Computed values

1. gaseous InCl2(StBu), name: (tert-butanethiolato)dichloroindium: binary-encounter-Bethe (BEB) theory on Hartree-Fock orbitals with an ωB97M-V threshold (remark: this method missed its lab check) peak total electron-impact ionization cross section 23.0 Å²
2. Si(111) slab with F surface coverage of 15.6 atoms per square nanometre, built from the bare (2×2) surface with adatoms and rest atoms, removal of one surface atom as SiF3(g), lateral cell area of 1.53 nm²: RPBE//r2SCAN+rVV10 (remark: not checked against measurements; a rebuilt layer, which a real surface needn't reach; an upper bound) removal energy (at the easiest site found, with any ligands taken from the surface) 2.19 eV
3. amorphous Ga-Zn oxide (Ga:Zn = 1:1), Ga atom (bonded to 5 O; 3.97 Å from the defect) at an O vacancy holding two H (charge 0; as two H on metals; the missing O was bonded to 1 Ga and 2 Zn; nearest metals Ga at 1.8 Å, Zn at 2.0 Å, Zn at 2.1 Å, Zn at 2.8 Å and Zn at 3.7 Å): r²SCAN (remark: not checked against measurements; a learned potential made the glass; with the core hole its sign may differ) initial-state Ga 1s binding-energy shift (relative to its element's mean in the defect-free film) 0.35 eV, initial-state Ga 1s binding-energy shift (relative to the same atom without the defect) 0.13 eV
4. O-vacancy complex with 2 N in place of 2 neighboring O, near the interface between amorphous HfO2 and the amorphous SiO2 beneath it, distance from interface 1 into the amorphous HfO2: 1.2 Å: HSE06 (remark: one site in one model; a metastable level; involves a charge at which two N have bonded as N2 or its anion; the defect moves or rebonds away from this site; includes a wider rearrangement of the stack; this method missed its lab check) transition level above valence band of amorphous HfO2 (+3/+2) 2.56 eV, transition level above valence band of amorphous HfO2 (+2/+1) 3.01 eV
5. bare AlN (10-10) substrate, surface Al atom (bonded to 3 N, and to F of the adsorbate; 0.1 Å above the adsorbate-free surface's top heavy atom; one of 2 alike) beside intact adsorbed BF3, adsorbate coverage of 1.08 per nm²: r2SCAN+rVV10 (remark: at best metastable, as a reacted form is lower; a bond of the surface opens) shortest bond length Al-N 1.76 Å, longest bond length Al-N 1.90 Å, bond length Al-F (to the adsorbate) 1.86 Å
6. zinc-blende GaP in F-43m, Cd on Ga's site next to interstitial H, charge 0, atom: P with 1 H at 1.40 Å and 3 Ga at 2.36 Å, 1.4 Å from the defect: PBEsol ΔSCF on r2SCAN geometries (remark: such values missed their lab check, which had only other elements; one k-point can split like atoms by about 0.3 eV) core-level P 2p binding-energy shift (relative to the perfect crystal) 0.51 eV
7. perovskite-type BaTiO3 incorporating 1 Y on the Ti sublattice and 1 H in the interstices per 8 formula units, lowest-energy configuration found, zero stress, space group P1, pseudocubic axes a ≤ b ≤ c, single-domain response at 0 K and constant strain: PBEsol (remark: the same calculation in r2SCAN+rVV10 missed its lab check; the cell is polar, so this may be a frozen ferroelectric's response) lowest principal static permittivity 24.3, middle principal static permittivity 36.2, highest principal static permittivity 55.8
8. alpha-Al2O3 in R-3c, O-site vacancy adjacent to C substituting for Al, N↑ − N↓ equivalent to 1 μB at q = 0 and 2 μB at q = -1: DD-r2SCAN (remark: it has rearranged away from the named sites; one charge is never the lowest (negative U); the same atoms are lower as another defect; such values missed their lab check) relaxation energy (charge 0, from the geometry of charge -1) 2.12 eV, relaxation energy (charge -1, from the geometry of charge 0) 4.14 eV
9. gaseous MoOClI3: ωB97X-D3(BJ) dipole moment 0.55 D
10. amorphous oxide with a metal composition of In:Ga:Zn = 1:2:1, Ga atom (bonded to 4 O at 1.82 to 1.85 Å), defect-free, melt-quenched sample 7: HSE06 on r2SCAN geometries (remark: such values missed their lab check; a learned potential made the glass) quadrupole coupling C_Q of ⁷¹Ga -12.3 MHz
11. 4H-SiC slab with a bare (11-20) face, Zn atom (in C2H5Zn; bonded to C, and to 2 C and 2 Si of the surface) of reacted ZnEt2 (split into C2H5Zn (on C and Si) and C2H5 (on Si)), adsorbate coverage of 0.93 per nm²: r2SCAN on r2SCAN+rVV10 geometries (remark: other products may be lower) Bader charge of Zn (ground state) 0.94 e, Bader charge of Zn (with the core hole, counting its charge) 1.42 e, adsorbate's gain of Bader electrons with the core hole (which overstates the charge transfer) 0.38
12. SiO2 in P41212, α-cristobalite structure, in shear on (001) along [010], other stresses relaxed: r²SCAN (remark: this method missed its lab check; the functionals may not fail in the same way; the crystal gives way abruptly) ideal shear strength (first peak of the true stress) 4.47 GPa